{"compound": "the reaction NiCp(NO)* → Ni(NO)* + (Cp)* on Ni-terminated δ-Ni2Si(100) (axes b < a < c) precovered with 7.6 H per nm²", "system": "1.05 nm² cell", "method": "RPBE//rev-vdW-DF2", "remark": "the barrier may be too high, as the path starts above the reactants' lowest state; the layer rearranges into a higher form than its reference, and a lower one may exist; the clean surface was searched harder than the layer", "ETS(covered) − ETS(clean), both relative to the gas phase [eV]": 1.41}
{"compound": "amorphous In-Ga-Zn oxide (In:Ga:Zn = 2:3:1)", "system": "In atom (bonded to 5 O; 3.38 Å from the defect) at an O vacancy (charge +2; the missing O was bonded to 1 In and 2 Ga; nearest metals Ga at 2.4 Å, In at 2.5 Å, Ga at 3.4 Å, In at 3.4 Å and Ga at 3.4 Å)", "method": "r2SCAN", "remark": "not checked against measurements; a learned potential made the glass; includes a lasting rearrangement of the glass; without the cell's charged background, about 0.2 eV higher per unit of positive charge; with the core hole its sign may differ", "initial-state chemical shift of the In 1s binding energy from its mean in the defect-free film [eV]": 0.05, "initial-state In 1s core-level binding energy shift relative to the same atom in the defect-free structure [eV]": 0.03}
{"compound": "gaseous C2H3Cl", "system": "name: chloroethylene", "method": "binary-encounter-Bethe (BEB) theory on G0W0 levels//ωB97X-D3(BJ)", "remark": "this method missed its lab check", "peak value of the total electron ionisation cross-section Q_ion [Å²]": 8.47}
{"compound": "a-SiO2 (4.1 OH/nm²)", "system": "C atom (in C12H28HfO4; bonded to 3 H and C; one of 8 alike) of reacted Hf(OiPr)4 (split into C9H21HfO3 (on O) and C3H7O (on Si)), coverage = 0.34/nm2", "method": "r²SCAN ΔSCF on r²SCAN+rVV10 geometries", "remark": "its lab check passed, but had no case like this; one small patch, and a learned potential made the glass; the surface is metastable, as it has a lower form; other products may be lower", "EB(C 1s) (adsorbate-free surface E_vac = 0, calibrated to one experimental line) [eV]": 290.05}